Computed values

Formula  Symmetry  Case  Method  Remark  ¹⁴N isotropic hyperfine coupling constant [MHz]  Axial part b of the ¹⁴N hyperfine interaction (A∥ = a$_{iso}$ + 2b) [MHz]  Quadrupolar coupling constant C$_{Q}$ for nitrogen-14 [MHz]  Spin-up minus spin-down electron count in the atom's Voronoi cell [electrons]
beta-silicon nitride  -  Cr-for-Si substitution, charge +1, spin 1/2, about Cs symmetry, nucleus: N with 3 Si at 1.72 to 1.74 Å, 3.38 Å from the atom with the most spin, mean of 2 alike  DD-PBE0 on HSE06 geometries  -  -0.42  -0.43  -2.17  -0.009
aluminum nitride  -  Mg-for-Al substitution, charge 0, spin 1/2, about C3v symmetry, nucleus: N with 3 Al at 1.91 Å and 1 Mg at 2.25 Å, with the most spin  PBEsol on HSE06 geometries  -  8.78  18.8  2.94  0.403
Si2N2O  Cmc21  vacancy of O, charge +1, spin 1/2, about Cs symmetry, nucleus: N with 3 Si at 1.69 to 1.75 Å, 1.69 Å from the atom with the most spin, mean of 2 alike, the lower in isotropic coupling's size of 2 such  PBEsol on HSE06 geometries  this charge is never the stable one  12.0  2.83  -1.85  0.057
gallium(III) nitride  -  defect pair of a H interstitial and a Ga vacancy, charge -1, spin 1/2, about C1 symmetry, nucleus: N with 4 Ga at 1.95 to 1.96 Å, 2.98 Å from the atom with the most spin, the higher in isotropic coupling's size of 2 such  PBEsol on HSE06 geometries  -  3.44  2.39  0.08  0.045